DFT results

Within r²SCAN, an O atom (bonded to 2 Ga and 1 Zn; 3.54 Å from the defect) at interstitial H (charge +1; as a hydroxyl; nearest metals Ga at 2.3 Å, Ga at 2.7 Å, Zn at 2.7 Å, In at 2.8 Å and Zn at 3.0 Å) in a-InGaZnO4 (cooling rate 270 K/ps) (remark: not checked against measurements; a learned potential made the glass; without the cell's charged background, about 0.2 eV higher per unit of positive charge; with the core hole its sign may differ) is found to have an initial-state O 1s binding-energy shift (relative to its element's mean in the defect-free film) of -0.29 eV and an initial-state O 1s binding-energy shift (relative to the same atom without the defect) of 0.08 eV.